Computed values

compound, space group, system, method, remark, result
"(111) face of TiN with a full O adlayer, one-third H-capped, occupying the positions of the missing next N layer", -, "surface Ti atom (bonded to 3 O, and to O and C of the adsorbate; 0.7 Å above the adsorbate-free surface's top heavy atom) beside intact adsorbed benzaldehyde, coverage = 1.08/nm2", RPBE ΔSCF on r²SCAN+rVV10 geometries, "its lab check passed, but had no case like this; an idealized termination; a bond of the surface opens", titanium 2p3/2 core-electron binding energy shift (ΔCEBE) from the same level in the substrate 0.58 eV
amorphous InZnO_x (In/Zn = 1/3), -, O atom (of those within 4 Å) whose 1s level changes most at an O vacancy (charge 0), HSE06 ΔSCF on r²SCAN geometries, not checked against measurements; a learned potential made the glass; most sites may ionize in a larger cell; some sites aren't minima in HSE06; some sites include a lasting rearrangement of the glass, "mean O 1s core-level binding-energy shift over 16 sites (relative to the O mean in the defect-free film) -0.15 eV; O 1s binding energy minus its mean over O atoms in the defect-free film, lowest of 16 sites -0.89 eV; ΔBE(O 1s) relative to the O mean in the defect-free film (max of 16 sites) 0.50 eV; dispersion (1 s.d.) of oxygen 1s core-level shifts among 16 sites 0.34 eV; O 1s core-level binding energy shift relative to the O average in the defect-free film, averaged over the 3 sites bonded to 3 In and 1 Zn -0.38 eV; O 1s core-level binding energy shift relative to the O average in the defect-free film, averaged over the 8 sites bonded to 1 In and 3 Zn -0.05 eV"
W_3 cluster on α-cristobalite SiO₂(101) with 4.9 Si-CH₃ groups per nm², -, lowest in energy among the heaped or upright isomers, r²SCAN+rVV10, -, "shortest W-W distance in the cluster 2.23 angstrom; shortest distance to a surface H atom 2.00 angstrom; net atomic charge summed over the cluster, Bader method 0.16 e; μ_spin(cluster), Hirshfeld 0.0 μB; binding energy of the cluster to the surface, relative to the free cluster in the same frozen geometry (positive if bound) 1.03 eV"
isolated neutral Na–Cr diatomic system, -, "state: lowest found, ratio: interaction energy / unscreened nuclear repulsion energy", scalar-relativistic r²SCAN, not checked against measurements, Coulomb screening factor for atoms 0.15 Å apart 0.365; Coulomb screening factor for atoms 0.2 Å apart 0.277; Coulomb screening factor for atoms 0.25 Å apart 0.217; Coulomb screening factor for atoms 0.3 Å apart 0.176; Coulomb screening factor for atoms 0.35 Å apart 0.145; Coulomb screening factor for atoms 0.4 Å apart 0.115
H⁺ fragment ion production via e⁻ + CF₃COOH → CF₃CO₂ + H⁺ + 2e⁻ in the gas phase, -, parent molecule: trifluoroacetic acid, ωB97M-V//ωB97X-D3(BJ), -, thermodynamic energy threshold E_thr at 0 K 18.30 eV
wurtzite AlN with Zn on 6.25% of the cation sites and compensating vacancies on 2.08% of the N sites, -, "stress-free, one quasi-random Al45Zn3N47 cell, single domain", DFT-HSE06, the same calculation in r2SCAN+rVV10 missed its lab check, "piezoelectric charge coefficient (d33) 5.9 pm/V; piezoelectric charge coefficient (d31) -2.3 pm/V; piezoelectric charge coefficient (d15) -2.9 pm/V; effective piezoelectric coefficient d33,f of a clamped film along c 4.47 pm/V"
"polar orthorhombic (Pca21) HfO₂ with Al on 6.25% of the cation sites and compensating vacancies on 1.56% of the O sites, with the dopants filling adjacent cation planes in turn, normal to the polar phase's b axis", -, "σ = 0, Hf₃₀Al₂O₆₃ cell, uniform +P → tetragonal → −P switching", DFT-r2SCAN, not checked against measurements, "activation barrier for ferroelectric switching 31.9 meV per formula unit; relative energy of the reversed state (initial state = 0, dopants not redistributed) 16.9 meV per formula unit; ½ΔP on switching, c-axis component 43.2 μC/cm²"
the third transition state in the aqueous cleavage of the Ge-O bond of GeCl2(OH)-OGeH3 (a cluster model of GeO2) by HCl, -, "3 further explicit waters, etchant at 1 mol/L, its parts already together, associative path; at this point: Ge-O breaks", B3LYP-D4/C-PCM, -, Ge-O bond distance (bond to the leaving group) 2.563 angstrom; imaginary frequency magnitude 33 1/cm
In₃Mg, "Pm-3m, No. 221", r2SCAN-relaxed structure, DFT-PBEsol, -, Sharvin conductance per unit area through the (001) plane 0.789 ×10¹⁵ S/m²; Sharvin conductance per unit area through the (110) plane 0.805 ×10¹⁵ S/m²; Sharvin conductance per unit area through the (111) plane 0.791 ×10¹⁵ S/m²
the reaction ScCl3* + Al* → ScCl2* + AlCl* on Al/Sc-terminated Al3Sc(111) precovered with 16.4 Al per nm², -, 1.16 nm² cell, harmonic transition-state theory on r²SCAN+rVV10//rev-vdW-DF2, "the same calculation in rev-vdW-DF2 missed its lab check on clean surfaces' barriers; the surface itself rearranges; the layer rearranges into a lower form than its reference; an adsorbed state may be short-lived; may be too fast, as any rise to the separated fragments isn't counted", "log10 of the site-normalized forward rate constant in s⁻¹ at unit coverages, 200 °C 4.4; log10 of the site-normalized forward rate constant in s⁻¹ at unit coverages, 300 °C 5.9; log10 of the site-normalized forward rate constant in s⁻¹ at unit coverages, 400 °C 7.0"
clean m-HfO₂(001), -, "O atom (in OH; bonded to H, and to 2 Hf of the surface) of reacted H2O (split into OH (on Hf) and H (on O)), coverage = 0.95/nm2", r²SCAN ΔSCF on r²SCAN+rVV10 geometries, "not checked against measurements; the surface is metastable, as it has a lower form; other products may be lower", "ΔEB(O 1s) relative to O bound to 2 H in H₂O(g) -2.57 eV; initial-state contribution to the O 1s core-level shift relative to O bonded to 2 H in gas-phase H₂O 0.60 eV; O 1s BE shift due to final-state effects, referenced to O with 2 bonded H neighbors in H₂O vapor -3.17 eV"
bare W(110) slab, -, "C atom (bonded to 3 H and C; C-C 1.51 Å) of intact adsorbed acetone, coverage = 0.88/nm2", r²SCAN on r²SCAN+rVV10 geometries, -, "initial-state Bader charge of C (no core hole) 0.01 e; QTAIM charge of C in the presence of the core hole, including the hole's charge -1.10 e; extra electrons in the adsorbate's Bader volumes with the core hole relative to the ground state (overestimate of charge transfer) 0.46"
isolated neutral He–Ca diatomic system, -, "lowest-energy state found, with respect to the isolated atoms", scalar-relativistic r²SCAN, not checked against measurements, energy relative to the separated atoms at R = 3.25 Å 0.118 eV; energy relative to the separated atoms at R = 3.5 Å 0.077 eV; energy relative to the separated atoms at R = 3.75 Å 0.050 eV
Cd₃Lu, "Cmcm, No. 63", r2SCAN-optimized geometry with lattice parameters c < a < b, r²SCAN + Boltzmann transport with a constant mean free path, not checked against measurements, transverse orbital magnetoresistance ratio averaged over three axes for field times mean free path of 100 T nm 2.4 %; transverse orbital magnetoresistance ratio averaged over three axes for field times mean free path of 1000 T nm 51 %; orbital Δρ∥/ρ0 averaged over three axes at Bℓ = 100 T·nm 0.95 %; orbital Δρ∥/ρ0 averaged over three axes at Bℓ = 1000 T·nm 16 %
gas-phase reaction Be(OMe)2 → BeH(OMe) + HCHO, -, -, transition-state theory on ωB97M(2)//PBE0-D3(BJ), not checked against measurements, lg(k∞/s⁻¹) at T = 200 °C -12.3; lg(k∞/s⁻¹) at T = 300 °C -7.9; lg(k∞/s⁻¹) at T = 400 °C -4.8
low-density a-InGaZnO₄ model with ρ = 5.24 g·cm⁻³, -, "O atom (neighbours Ga at 1.85 Å (which has 4 O), In at 2.07 Å (5 O), Zn at 2.07 Å (5 O)), melt-quench model no. 2, without defects", HSE06 ΔSCF on r²SCAN geometries, not checked against measurements; a learned potential made the glass, ΔBE(O 1s) relative to the O mean in the defect-free film -0.31 eV
ZrO2/SiO2 on Si(001), -, model's 13 Si atoms bonded to four O in the amorphous SiO2 on the channel's lower face in a stack, PBEsol on HSE06 geometries, atoms' shifts narrowly missed their lab check; one small model of the interface; the frozen core made Si's shifts 12% too large in test molecules; includes this model's interface dipole, average initial-state Si 2p core-level shift relative to the mean binding energy inside the silicon 1.53 eV; minimum initial-state Si 2p core-level shift relative to the mean line inside the Si 0.79 eV; upper end of the range of initial-state Si 2p BE shifts from the mean line inside the Si 2.31 eV
amorphous In-Zn oxide (In:Zn = 1:1), -, "Zn atom (neighbours O at 1.90, 1.94 and 2.00 Å; H at 1.69 Å; nearest metal Zn at 2.88 Å; 1.69 Å from the defect) at an O vacancy holding one H (charge +1; as H on metal; the missing O was bonded to 3 In and 1 Zn; nearest metals Zn at 1.9 Å, In at 2.2 Å, In at 2.6 Å, In at 2.7 Å and Zn at 2.7 Å)", r²SCAN ΔSCF, "not checked against measurements; a learned potential made the glass; without the cell's charged background, about 0.2 eV higher per unit of positive charge", ΔBE(Zn 2p) relative to the Zn mean in the defect-free film 0.30 eV
"fluorinated α-Al₂O₃(0001) with a bridging F coverage of 15.3 per nm², in which 1.5 O per nm² have been replaced by 2 F each", -, "removal of one surface atom as AlF3(g), cell area 1.37 nm²", HSE06//r²SCAN+rVV10, "not checked against measurements; a rebuilt layer, which a real surface needn't reach; an upper bound", "energy cost of removal at the easiest site found, with any ligands abstracted from the surface 2.73 eV"
aqueous complexation reaction [Ge(OH)₆]²⁻ + H₃PO₄ = [Ge(HPO₄)(OH)₄]²⁻ + 2 H₂O, -, "ligand, in any protonation state: phosphate", PBE0-D3(BJ)/SMD//B3LYP-D4 with 12 explicit outer waters, "not checked against measurements, and ωB97M-V/SMD's mean absolute error on binding constants is 1.8 log units", log K value for the reaction at 25 °C 9.2
H⁺ fragment ion production via e⁻ + SnH₂F → SnHF + H⁺ + 2e⁻ in the gas phase, -, -, r²SCAN-D4//ωB97X-D3(BJ), not checked against measurements, thermodynamic energy threshold E_thr at 0 K 15.25 eV
isolated neutral He–Be diatomic system, -, "lowest-energy state found, with respect to the isolated atoms", scalar-relativistic CCSD(T), not checked against measurements, energy relative to the separated atoms at R = 1.2 Å 2.565 eV; energy relative to the separated atoms at R = 1.3 Å 2.092 eV; energy relative to the separated atoms at R = 1.4 Å 1.743 eV; energy relative to the separated atoms at R = 1.5 Å 1.462 eV; energy relative to the separated atoms at R = 1.6 Å 1.223 eV; energy relative to the separated atoms at R = 1.8 Å 0.833 eV
the reaction EtCpH* → (EtCp)* + H* on Si-terminated CoSi2(111), -, EtCpH: 1-ethylcyclopentadiene, harmonic transition-state theory on RPBE//rev-vdW-DF2, -, log10 of the backward rate constant in site⁻¹ s⁻¹ at 300 °C and unit coverages 8.6; reactive sticking coefficient at 300 °C (log10) -11.0
Si(001)-(2×1)-Cl surface, -, "reaction GeH4(g) + Cl* → H* + GeH3Cl(g) (exchange with a surface group; the two bonds swap partners) at a surface Si atom, surface supercell of 2.36 nm²", r²SCAN+rVV10, not checked against measurements, "adsorption energy before reaction, E(adsorbed) − E(separated) -0.11 eV; reaction energy from separated reactants to separated products 0.25 eV; E_rxn with the gaseous product still adsorbed, relative to the separated reactants 0.26 eV; desorption energy of the gaseous product -0.01 eV"
H interstitial in 2:3:1 (In:Ga:Zn) amorphous In-Ga-Zn oxide, -, -, HSE06 (relaxed in HSE06), a learned potential made the glass; probably too shallow; leaves out levels buried in the valence band, "standard deviation across sites of the occupied Kohn–Sham hydrogen level, in the -1 charge state 0.21 eV"
"nitrogen incorporated in place of oxygen in an amorphous oxide of In, Ga and Zn in the atomic ratio 2:2:1", -, "O site with Ga–O = 1.89 Å and In–O = 2.08, 2.09 Å before defect formation", DFT-HSE06, "a learned potential made the glass; not checked against measurements, and a related check on crystals missed; a single hole may be bound too weakly; one site in one model", effective two-electron correlation energy (U_eff) -1.14 eV
Mo(110) (clean surface), -, "bis(tert-butylimido)bis(dimethylamido)molybdenum adsorbed on a full inhibitor layer of butylphosphonic acid (bound by BuPO3H2 → PC4H10O3* + ½ H2; 5.9 per nm²), less one molecule per cell,, supercell area of 1.54 nm²", r²SCAN+rVV10, the reference layer relaxed to a lower form, smallest adsorbate–inhibitor H–H separation 2.22 angstrom; vertical distance of the precursor's Mo above the undisturbed layer's highest heavy atom 3.9 angstrom; net Bader charge on the adsorbed molecule 0.01 e
SiCl₃F* → SiCl₃* + F* on the Si-terminated Mo₃Si(110) surface, -, -, harmonic transition-state theory on RPBE//rev-vdW-DF2, DFT didn't follow the whole path, log10 of the backward rate constant in site⁻¹ s⁻¹ at 300 °C and unit coverages 0.7; reactive sticking coefficient at 300 °C (log10) -12.8
C on Se's site in free-standing monolayer 2H-WSe2, -, -, dielectric-dependent range-separated hybrid r²SCAN, such values missed their lab check, acceptor ionization energy (0/−) 1.50 eV; (0/−) CTL below the CBM 1.07 eV; ε(0/-1) vs. vacuum -4.26 eV; (−/2−) CTL above the VBM 2.65 eV; (−/2−) CTL below the CBM -0.08 eV; ε(-1/-2) vs. vacuum -3.11 eV
tailed-C7 adsorbed on Rh(211), -, tailed-C7: a ring of six bare carbon atoms with a seventh on it, rev-vdW-DF2, -, sum of net atomic Bader charges over the adsorbate -1.30 e; work function change upon adsorption at one adsorbate per 1.07 nm² 0.22 eV; highest unscaled harmonic adsorbate frequency ω_max 1224 1/cm
HfN, Fm-3m, "O trapped at a vacancy of Hf, O next to 3 Hf and 4 N, including the vacancy's formation, O taken from O2 gas, removed Hf referred to the pure element", PBEsol on rescaled r²SCAN geometries, not checked against measurements; a site further from the vacancy may bind it more, energy of solution ΔE_sol (ZPE not included) 1.68 eV; heat of solution with the ZPE correction calculated in r2SCAN 1.74 eV
"free-standing SnO₂ in the rutile structure (P42/mnm, (100) slab, thickness = 6 cation layers)", -, "2×1 surface supercell (30 Å²), each surface carrying 2 substitutional NH on O sites", r²SCAN+rVV10, not checked against measurements, diagonal component of the surface stress tensor along the 6.40 Å cell edge (tension positive) 2.74 N/m; surface stress component perpendicular to the 6.40 Å axis (positive in tension) -0.54 N/m; absolute shear surface stress along the 6.40 Å lattice vector 0.00 N/m